DFT results

crystal, system, method, remark, result
amorphous HfO2 with 6.7 OH per nm², "reaction HfCl4 → HfCl3* + Cl* at a full inhibitor layer of 1,2,4-triazole (bound by triazole + OH* → C2H2N3* + H2O; 4.2 per nm²), 1.19 nm² cell, gas at 10 Pa", transition-state theory on rev-vdW-DF2//r²SCAN+rVV10, "not checked against measurements; one patch of a glass that a learned potential made; the product can fall back, so it assumes a further step that takes 1 s; with estimated vibrations", "log10 of the net rate per site in s⁻¹, ignoring competing reactions (150 °C) -17.6; log10 of the net rate per site in s⁻¹, ignoring competing reactions (250 °C) -16.2; log10 of the net rate per site in s⁻¹, ignoring competing reactions (350 °C) -15.8"
bare W(110) surface, "reaction [C6H5N]H* + HfCp(NMe2)3 → [C6H5N]Hf(C5H5)(NMe2)2* + HNMe2 (HfCp(NMe2)3 = (cyclopentadienyl)tris(dimethylamido)hafnium) at a full inhibitor layer of aniline (bound by aniline → C6H6N* + ½ H2; 2.7 per nm²), simulation cell cross-section 1.48 nm²", r²SCAN+rVV10, -, reacting H-N distance at the transition state (shorter of two) 1.28 Å; reacting H-N distance at the transition state (longer of two) 1.30 Å; reacting Hf-N distance at the transition state (shorter of two) 2.24 Å; reacting Hf-N distance at the transition state (longer of two) 2.40 Å
bare TiN(100) slab, "bis(ethylcyclopentadienyl)ruthenium adsorbed on a full inhibitor layer of diethyl sulfide (bound by Et2S → C2H5S* + C2H5*; 2.2 per nm²), less one molecule per cell,, simulation cell cross-section 1.78 nm²", transition-state theory on r²SCAN+rVV10, not checked against measurements; with estimated vibrations, Arrhenius activation energy of molecular desorption (250 °C) 1.07 eV; log10 of the prefactor of molecular desorption in s⁻¹ (250 °C) 18.2; log10 of the rate constant of molecular desorption in s⁻¹ (150 °C) 5.5; log10 of the rate constant of molecular desorption in s⁻¹ (250 °C) 8.0; log10 of the rate constant of molecular desorption in s⁻¹ (350 °C) 9.6
bare Cu(111) surface, "tricarbonyl(trimethylenemethane)ruthenium adsorbed on a full inhibitor layer of imidazole (bound by imidazole → C3H3N2* + ½ H2; 6.1 per nm²), less one molecule per cell,, simulation cell cross-section 1.48 nm²", optB88-vdW//r²SCAN+rVV10, not checked against measurements, molecular adsorption energy (negative if bound) -0.72 eV